DFT results

r2SCAN+D3(BJ) predicts that a nanosheet of AlPSiS (P3m1) (N = 2 layers) (remark: doubtful: two programs disagree under rVV10) has an electron effective mass of 0.67 m₀.

LDA predicts that Ag8Ga2Sb (C2/m) has an E_form of 0.00 eV/atom.

SOGGA gives RuNiCu2 (R3m) an electronic density of states near the Fermi level (within about 0.2 eV) of 0.941 states/eV per atom and a Fermi velocity averaged over the Fermi surface of 3.365 10⁵ m/s.

PBEsol+DMFT gives the ScTiO (110) surface (P4/nmm) (4.4-Å-thick slab) a largest long-lived d-shell local moment in the paramagnetic state of 0.159 μ_B, a maximum equal-time d-shell moment of 1.639 μ_B and an effective mass enhancement of 1.144.

r2SCAN predicts that CmPd3 (Pm-3m) has a maximum local spin moment of 6.761 μ_B.

HSE06 gives a (001) film of Ba2CoN2 (about 13 Å thick (on the ordered crystal's own axes), with O for the outermost N) (remark: doubtful) an E_vac − E_CBM of 0.77 eV.

HSE06 predicts that Ag substituting for Hg in HgSe (P42/mnm) (1 in 16) (remark: doubtful) has a net spin magnetic moment per cell of 0.250 μ_B and a maximum local spin moment of 0.031 μ_B.

HISS gives the Pb4SnSe2Te3 (010) surface (Imm2) (12.6-Å-thick slab) an ionisation energy of 4.78 eV.

r2SCAN predicts that neutral interstitial zinc (Zn_i) in Zn8SeTe7 (Cm) (32-atom cell, chemical potentials of the pure elements) has a formation energy E_f of 2.15 eV.

LDA predicts that the neutral silver vacancy (VAg) (next to 11 Ag and 1 Cr) in CrAg8 (I4/mmm) (27-site supercell) (remark: doubtful) has a spin polarisation in the vicinity of the Fermi level of -1.38 %.

LDA gives Mg3Hf2ZrN6 (C2/m) (remark: doubtful: it includes the strain energy of another functional's geometry) an enthalpy of mixing ΔH_mix from the R-3m end members MgHfN2 and MgZrN2 of 0.309 meV per atom.

PBEsol predicts that the Cu2InGaSe2Te2 (100) surface (C2) (8.8-Å-thick slab) has a theoretical minimum direct band gap of 0.772 eV.